First-principles data

monoclinic WHfBaN4 [#11], (110) slab, 7.9 Å slab; DFT (LDA); E_vac − E_CBM: 2.35 eV
KLiCrO4 [I-4]; PBEsol+U (remark: doubtful); electron effective mass m*: 5.26 mₑ